Computed values

We ran HSE06 on r2SCAN geometries on a Ga atom (bonded to 4 O; 3.41 Å from the defect) at an O vacancy (charge 0; the missing O was bonded to 1 In, 1 Ga and 2 Zn; nearest metals Ga at 1.5 Å, Zn at 1.8 Å, In at 2.3 Å, Zn at 2.6 Å and Ga at 3.4 Å) in amorphous InGaZnO4 generated with a cooling rate of 270 K/ps (remark: such values missed their lab check; a learned potential made the glass; the structure isn't a minimum in HSE06; includes a lasting rearrangement of the glass) and found that its NQCC C_Q for Ga-71 is 21.7 MHz.